{"formula": "TlReTcO₈", "sg": "#2", "xc": "HSE06", "computed smallest direct gap [eV]": 3.07, "computed SOC-corrected band gap [eV]": 2.92}
{"formula": "KNbO₂", "sg": "#160", "xc": "HSE06", "computed smallest direct gap [eV]": 2.37, "computed SOC-corrected band gap [eV]": 1.99}
{"formula": "ordered ZnSn₀.₅Ge₀.₅N₂", "sg": "#31", "xc": "HSE06", "computed smallest direct gap [eV]": 1.94, "computed SOC-corrected band gap [eV]": 1.94}
{"formula": "Cu₂SiSeS₂", "sg": "#36", "xc": "HSE06+D3", "computed smallest direct gap [eV]": 2.58, "computed SOC-corrected band gap [eV]": 2.30, "calculated density [g/cc]": 4.57, "energy above the convex hull of competing phases [meV atom⁻¹]": 11}
{"formula": "SrGeN₂", "sg": "#122", "xc": "HSE06", "computed smallest direct gap [eV]": 3.91, "computed SOC-corrected band gap [eV]": 3.91}
{"formula": "InAl3P4", "sg": "Pmc21", "xc": "HSE06", "computed smallest direct gap [eV]": 2.55}
{"formula": "Ca₂Sn", "sg": "#189", "xc": "HSE06", "computed smallest direct gap [eV]": 0.45, "computed SOC-corrected band gap [eV]": 0.29, "measured": "Ca2Sn (PbCl2 type, Pnma): band gap 0.9 eV; Ca2Sn (Pnma): band gap 0.9 eV (298 K)"}
{"formula": "BaLaH₂OI", "sg": "#129", "xc": "HSE06", "computed smallest direct gap [eV]": 4.55, "computed SOC-corrected band gap [eV]": 3.92}
{"formula": "TiRuIrGa", "sg": "#216", "xc": "r²SCAN", "computed smallest direct gap [eV]": 0.14}
{"formula": "ordered GeTe₀.₂₅Se₀.₇₅", "sg": "#31", "xc": "HSE06", "computed smallest direct gap [eV]": 0.94, "computed SOC-corrected band gap [eV]": 0.82}
{"formula": "AlAsO₄", "sg": "#109", "xc": "r²SCAN", "computed smallest direct gap [eV]": 1.67}
{"formula": "Al₇As₅S₃", "sg": "#26", "xc": "HSE06", "computed smallest direct gap [eV]": 3.01, "computed SOC-corrected band gap [eV]": 2.77}
{"formula": "MoB6O12", "sg": "R-3", "xc": "HSE06", "computed smallest direct gap [eV]": 4.03, "computed SOC-corrected band gap [eV]": 3.87}
{"formula": "Mg₆B₁₄O₂₆(SO₄)", "sg": "#146", "xc": "HSE06", "computed smallest direct gap [eV]": 5.64}
{"formula": "arsenolite (As₄O₆)", "sg": "#227", "xc": "r²SCAN", "computed smallest direct gap [eV]": 4.62, "measured": "band gap 4.0 eV (senarmontite type)"}
{"formula": "ZnGa₅TiN₇", "sg": "#8", "xc": "r²SCAN", "computed smallest direct gap [eV]": 2.16}